## CaWO4 in C2/c, Mg substituting for Ca, 1 in 4
r2SCAN meta-GGA results
length of lattice vector a: 7.316 Å
lattice parameter b: 11.15 Å
cell parameter along the c axis: 5.176 Å
⟨d⟩ from the doped site to its 8 NNs: 2.341 Å
volumetric strain based on volume per atom: -4.111 %